Computed values

Task: estimate the r²SCAN+rVV10 result for (Sc, F)-codoped Pbcn Hf$_{0.5}$Zr$_{0.5}$O$_{2}$ with 6.25% of the cations replaced by Sc and 3.12% of the anions by F (fully relaxed, single Hf$_{15}$Zr$_{15}$Sc$_{2}$O$_{62}$F$_{2}$ SQS).
Answer: mean q$_{B}$(Sc) 2.15 e, mean q$_{B}$(Hf) 2.74 e, mean q$_{B}$(Zr) 2.70 e, mean q$_{B}$(O) -1.36 e and mean q$_{B}$(F) -0.82 e

Q: What does rev-vdW-DF2//r²SCAN+rVV10 give for the reaction O-H* + HfCl4 → O-HfCl3* + HCl at a full inhibitor layer of bis(dimethylamino)dimethylsilane (bound by SiMe2(NMe2)2 + H* → SiC4H12N* + C2H7N; 2.0 per nm²), less one molecule per cell, on β-phase Si$_{3}$N$_{4}$(0001) covered by 6.0 OH and 6.0 NH per nm² (surface cell area 1.50 nm²) (remark: not checked against measurements; the slab has a lower form)?
A: The reaction energy from the separated reactants to the separated products is -0.15 eV.

Task: estimate the r2SCAN result for a Zn atom (neighbours O at 1.85, 1.94, 1.99 and 2.28 Å; nearest metal Zn at 2.78 Å; 2.86 Å from the defect) at an O vacancy (charge +2; the missing O was bonded to 1 In, 1 Ga and 2 Zn; nearest metals Zn at 2.6 Å, Zn at 2.9 Å, Ga at 3.1 Å, In at 3.1 Å and In at 3.4 Å) in amorphous multicomponent oxide with In, Ga and Zn cations in a mole ratio of 3:1:2 (remark: not checked against measurements; a learned potential made the glass; includes a lasting rearrangement of the glass; without the cell's charged background, about 0.2 eV higher per unit of positive charge; with the core hole its sign may differ).
Answer: initial-state Zn 1s core-level shift (CLS) from the mean Zn binding energy in the defect-free film 0.48 eV and initial-state zinc 1s core-electron binding energy minus that of the same atom without the defect 0.54 eV

Task: estimate the r²SCAN ΔSCF on r²SCAN+rVV10 geometries result for a Hf atom (in Cl3HfMgO; bonded to O and 3 Cl) of the adsorbed product of the step Mg-O-H* + HfCl4 → Mg-O-HfCl3* + HCl (earlier: MgCp2 binds at O-H and loses Cp as CpH, then H2O replaces the grafted group's Cp with OH, releasing CpH) on (101) surface of α-cristobalite SiO$_{2}$ with a single-silanol density of 4.9 nm⁻² (at a coverage of 0.61/nm²) (remark: not checked against measurements; the product may have lower forms; less sure for a transition metal in a compound).
Answer: Hf 4f7/2 chemical shift referenced to the hafnium atom bonded to 4 Cl in the free HfCl$_{4}$ molecule -1.68 eV, Hf 4f7/2 initial-state shift vs. Hf bound to 4 Cl in HfCl$_{4}$(g) -1.28 eV and screening term in ΔE$_{B}$(Hf 4f7/2) relative to Hf bound to 4 Cl in HfCl$_{4}$(g) -0.40 eV

Q: What does HSE06 on r²SCAN geometries give for bulk ZnO (P63mc) in which iodine occupies 2.78% of the oxygen positions (impurity density 1.2×10²¹ cm⁻³) (non-SOC calculation, ordered array of neutral impurities, host at its undoped r2SCAN lattice constants) (remark: not checked against measurements)?
A: The height of the Fermi level above the conduction band bottom for rigid-band doping of the pure crystal to the same free-electron density is 1.175 eV and the rigid-band density of states at the Fermi level of the undoped host at the same electron concentration is 1.9e+21 per eV per cm³.

Task: estimate the HSE06 ΔSCF on r²SCAN+rVV10 geometries result for a C atom (bonded to 3 H and Si; one of 3 alike) of intact adsorbed SiMe3F on bare Si(100), with buckled dimers (p(2×2)) (coverage 0.85 per nm²) (remark: its lab check passed, but had no case like this; at best metastable, as a reacted form is lower).
Answer: C 1s core-electron binding energy (CEBE) from the adsorbate-free substrate's vacuum level on a scale anchored to one measured line 289.93 eV

Task: estimate the DD-r²SCAN result for $\mathrm{Ag_{Sn}}$ in rutile tin dioxide (P4$_{2}$/mnm, No. 136) (most favourable atomic arrangement for each defect charge) (remark: the supercell may bias an open shell's anisotropy; not checked against measurements).
Answer: slope of the defect formation energy versus biaxial strain in the (001) plane (tensile positive) for charge state 0 59 meV/% and slope of defect formation energy vs. axial tensile strain, uniaxial stress in the [100] direction, q = 0 12 meV/%

Task: estimate the r²SCAN+rVV10 result for one Ar atom in amorphous phase of HfSiO$_{4}$ (at the saddle point of the bottleneck found in one amorphous cell, encircled by 3 Hf, 4 Si and 7 O atoms, centered 1.96 Å from the closest unperturbed network atom, Ar and O making the closest contact at 2.47 Å) (remark: a learned potential made the glass; bonds of the glass change).
Answer: highest harmonic normal-mode frequency of the gas species with the glass network fixed 290 cm-1 and harmonic vibrational frequency of the guest's 2nd highest mode with the glass atoms frozen 160 cm-1

Task: estimate the HSE06-D3//r²SCAN+rVV10 result for SnEt4 adsorbed on hydroxylated α-Al2O3(0001), with 15.3 bridging OH per nm² (coverage 0.73 per nm², intact) (remark: not checked against measurements).
Answer: adsorption energy (negative if bound) -0.91 eV

Task: estimate the HSE06 result for N on O's site next to interstitial H in Si2N2O (Cmc21) (charge -1, spin 1/2, about Cs symmetry, nucleus: H with 1 N at 1.03 Å, part of the defect, 2.42 Å from the atom with the most spin) (remark: this charge is never the stable one).
Answer: ¹H Fermi contact coupling 153 MHz, T(¹H) (A∥ = A$_{iso}$ + 2T) 1.01 MHz, atomic spin population (Voronoi partitioning) 0.085 electrons, site-projected net spin of s character (PAW sphere) 0.037 electrons and p-orbital spin population in the atom's PAW sphere -0.002 electrons

Q: What does PBEsol give for TiO$_{2}$ in the rutile structure with Ge occupying 1 of the Ti sites in 8 formula units (0% biaxially strained (001) layer, C2/m symmetry, axes in the ideal rutile setting, a ≤ b) (remark: the same calculation in r2SCAN+rVV10 missed its lab check; r2SCAN+rVV10 missed a lab check of how strain shifts anatase's soft mode; undoped rutile TiO2 comes out much too soft)?
A: The wavenumber of the soft transverse optical phonon polarised along a is 67 cm-1, the b-axis soft-mode frequency is 67 cm-1, the frequency of the c-polarised soft phonon is 96 cm-1, the fraction of the a-axis ionic permittivity due to the soft mode is 0.34, the soft-mode fraction of the ionic dielectric constant along b is 0.34 and the fractional soft-mode contribution to ε$_{ion}$ along c is 0.57.

Q: What does rev-vdW-DF2//r²SCAN+rVV10 give for the bare rhodium (111) facet (0.75 nm² supercell) (remark: r2SCAN+rVV10's magnetism here may be an artefact)?
A: The work function Φ is 5.44 eV.

Task: estimate the r²SCAN-D4//ωB97X-D3(BJ) result for the gas-phase ion-pair formation e⁻ + PHMe2 → PMe2⁺ + H⁻ + e⁻ (remark: not checked against measurements).
Answer: thermochemical threshold at 0 K 10.58 eV

Task: estimate the r²SCAN with a full core hole result for the mean spectrum of 32 random O atoms in amorphous multicomponent oxide with In, Ga and Zn cations in a mole ratio of 4:1:1 (no defects, spectrum broadened by 1 eV and calibrated in energy to the experimental ZnO peak) (remark: such values missed their lab check; a learned potential made the glass).
Answer: O K-edge onset energy (σ = 0.25 Mb) 531.73 eV, center of mass of the O K-edge XAS spectrum between 528 and 548 eV 538.36 eV, E$_{peak}$ (O K-edge XAS, peak 1 of 2) 533.8 eV and O K-edge photoabsorption peak location (no. 2 of 2) 537.5 eV

Task: estimate the r²SCAN+rVV10 result for the reaction O-H* + Hf(MeCp)2Me(OMe) → O-Hf(MeCp)2(OMe)* + CH4 (first ligand exchange) on hydroxylated monoclinic-phase HfO$_{2}$ (-111), OH site density 2.3 per nm² terminal plus 2.3 per nm² bridging (1.31 nm² supercell) (remark: other bonds change too).
Answer: transition-state interatomic distance of the H–C bond made in the reaction 1.46 Å, transition-state interatomic distance of the Hf–O bond made in the reaction 2.10 Å, R(O-H) in the transition-state geometry, bond broken 1.14 Å, R(Hf-C) in the transition-state geometry, bond broken 2.64 Å and lower bound on the size of the imaginary frequency along the reaction coordinate at the TS 920 cm-1

Task: estimate the LAK on r²SCAN geometries result for an O atom (bonded to 1 In, 1 Ga and 1 Zn; 2.46 Å from the defect) at interstitial H (charge +1; as a hydroxyl; nearest metals Zn at 2.4 Å, Zn at 2.4 Å, Ga at 2.7 Å, In at 2.9 Å and Zn at 3.4 Å) in low-density a-InGaZnO$_{4}$ model with ρ = 4.75 g·cm⁻³ (remark: such values missed their lab check; a learned potential made the glass).
Answer: ¹⁷O quadrupole coupling constant (C_Q) 4.81 MHz